According to r²SCAN, a Ga atom (neighbours O at 1.84, 1.89, 1.94, 2.00 and 2.05 Å; nearest metal Ga at 3.04 Å; 2.52 Å from the defect) at interstitial H (charge +1; as a hydroxyl; nearest metals Ga at 2.4 Å, Ga at 2.5 Å, Ga at 3.0 Å, Ga at 3.1 Å and Ga at 3.2 Å) in Ga2O3 in the amorphous state (remark: such values missed their lab check; a learned potential made the glass) has a quadrupole coupling C_Q of ⁷¹Ga of -11.8 MHz and a field-gradient asymmetry η of 0.80.
At the r²SCAN level, a Ga atom (bonded to 4 O; to 5 O without the defect; 3.66 Å from the defect) at an O vacancy (charge 0; the missing O was bonded to 3 Ga and 1 Zn; nearest metals Ga at 1.4 Å, Ga at 1.8 Å, Zn at 2.6 Å, Ga at 2.8 Å and Ga at 3.5 Å) in a-Ga-Zn-O (cation ratio Ga:Zn = 5:1) (remark: such values missed their lab check; a learned potential made the glass; includes a lasting rearrangement of the glass) shows a quadrupole coupling C_Q of ⁷¹Ga of -22.5 MHz and a field-gradient asymmetry η of 0.37.
According to r2SCAN with semicore states, a Ga atom (bonded to 5 O at 1.88 to 2.08 Å) in amorphous indium gallium zinc oxide with an atomic ratio of In:Ga:Zn = 1:4:1 (defect-free quenched configuration #3) (remark: such values missed their lab check; a learned potential made the glass) has a quadrupole coupling C_Q of ⁷¹Ga of 13.7 MHz.
At the LAK on r2SCAN geometries level, a Ga atom (bonded to 4 O; 3.12 Å from the defect) at interstitial H (charge -1; as a hydroxyl; nearest metals Ga at 2.4 Å, In at 2.7 Å, Ga at 2.8 Å, Ga at 3.1 Å and Ga at 3.2 Å) in a-In-Ga-O (cation ratio In:Ga = 1:2) (remark: such values missed their lab check; a learned potential made the glass; metals trap two of the electrons, and in HSE06 such forms are almost never as stable as charge +1; includes a lasting rearrangement of the glass) shows a quadrupole coupling C_Q of ⁷¹Ga of -29.0 MHz.
At the r²SCAN level, a Ga atom (bonded to 5 O; 3.69 Å from the defect) at an O vacancy (charge +2; the missing O was bonded to 2 In and 1 Ga; nearest metals Ga at 2.0 Å, In at 2.3 Å, In at 2.6 Å, Ga at 2.9 Å and Ga at 3.7 Å) in a-In-Ga-O (cation ratio In:Ga = 2:1) (remark: such values missed their lab check; a learned potential made the glass) shows a quadrupole coupling C_Q of ⁷¹Ga of -8.0 MHz and a field-gradient asymmetry η of 0.20.
At the HSE06 on r2SCAN geometries level, a Ga atom (neighbours O at 1.83, 1.87, 1.93, 2.03 and 2.09 Å; nearest metal Ga at 3.01 Å; 2.85 Å from the defect) at interstitial H (charge +1; as a hydroxyl; nearest metals Ga at 2.6 Å, Ga at 2.6 Å, In at 2.7 Å, Zn at 2.8 Å and Ga at 2.8 Å) in amorphous indium gallium zinc oxide with an atomic ratio of In:Ga:Zn = 2:3:1 (remark: such values missed their lab check; a learned potential made the glass; includes a lasting rearrangement of the glass) shows a quadrupole coupling C_Q of ⁷¹Ga of 16.1 MHz and a field-gradient asymmetry η of 0.74.
At the LAK on r2SCAN geometries level, a Ga atom (bonded to 4 O; 3.77 Å from the defect) at interstitial H (charge +1; as a hydroxyl; nearest metals In at 2.6 Å, Zn at 2.7 Å, In at 2.8 Å, Zn at 2.9 Å and In at 3.0 Å) in amorphous In-Ga-Zn oxide (In:Ga:Zn = 1:2:1) (remark: such values missed their lab check; a learned potential made the glass) shows a quadrupole coupling C_Q of ⁷¹Ga of 21.9 MHz.
According to LAK on r2SCAN geometries, a Ga atom (bonded to 5 O at 1.86 to 2.12 Å) in a-In-Ga-O (cation ratio In:Ga = 1:1) (defect-free quenched configuration #5) (remark: such values missed their lab check; a learned potential made the glass) has a quadrupole coupling C_Q of ⁷¹Ga of -17.0 MHz.
At the r²SCAN level, a Ga atom (bonded to 4 O; 2.36 Å from the defect) at interstitial H (charge -1; as a hydroxyl; nearest metals Ga at 2.4 Å, In at 2.5 Å, In at 2.8 Å, In at 3.0 Å and In at 3.6 Å) in amorphous indium gallium zinc oxide with an atomic ratio of In:Ga:Zn = 3:2:1 (remark: such values missed their lab check; a learned potential made the glass; it may ionize in a larger cell; metals trap two of the electrons, and in HSE06 such forms are almost never as stable as charge +1) shows a quadrupole coupling C_Q of ⁷¹Ga of -19.5 MHz and a field-gradient asymmetry η of 0.69.
At the r2SCAN with semicore states level, a Ga atom (bonded to 4 O at 1.81 to 1.91 Å) in a-Ga-Zn-O (cation ratio Ga:Zn = 1:1) (defect-free quenched configuration #7) (remark: such values missed their lab check; a learned potential made the glass) shows a quadrupole coupling C_Q of ⁷¹Ga of 17.5 MHz.
According to LAK on r2SCAN geometries, a Ga atom (bonded to 4 O; 3.00 Å from the defect) at interstitial H (charge +1; as a hydroxyl; nearest metals Ga at 2.3 Å, Ga at 2.5 Å, In at 2.5 Å, Ga at 2.6 Å and Ga at 3.0 Å) in a-In-Ga-O (cation ratio In:Ga = 1:5) (remark: such values missed their lab check; a learned potential made the glass) has a quadrupole coupling C_Q of ⁷¹Ga of 17.3 MHz.
At the HSE06 on r2SCAN geometries level, a Ga atom (bonded to 4 O and 1 H; to 5 O without the defect; 1.90 Å from the defect) at an O vacancy holding one H (charge -1; as H on metal; the missing O was bonded to 2 Ga and 2 Zn; nearest metals Ga at 1.6 Å, Ga at 2.1 Å, Zn at 2.4 Å, Zn at 3.3 Å and Zn at 3.4 Å) in a-Ga-Zn-O (cation ratio Ga:Zn = 2:1) (remark: such values missed their lab check; a learned potential made the glass; metals trap two of the electrons; includes a lasting rearrangement of the glass) shows a quadrupole coupling C_Q of ⁷¹Ga of -24.1 MHz.